First-principles data

crystal  case  functional  remark  result
Mo(110) with no preadsorbed species  band of the symmetric Si-C stretch of CH3 bonded to Mo and Si (one mode per cell) at the reacting site after the step SiHMe3 → SiMe3* + H*, 1.1 nm² supercell  r2SCAN+rVV10  not checked against measurements; the product may have lower forms  infrared intensity I⊥ (per cell, field perpendicular to the surface plane) 2.8 km/mol
SiH₃CH₃(ads) → SiH₂CH₃(ads) + H(ads) on iPr-amd-precovered (1.3 nm⁻²) Co/Si-terminated CoSi(100)  1.56 nm² cell, iPr-amd: N,N'-diisopropylacetamidinate  r2SCAN+rVV10//rev-vdW-DF2  the same calculation in rev-vdW-DF2 missed its lab check on clean surfaces' barriers; the slab's lower magnetic state isn't used  reverse reaction barrier with respect to separately adsorbed products 0.70 eV; TS energy vs. gas-phase reactant -1.18 eV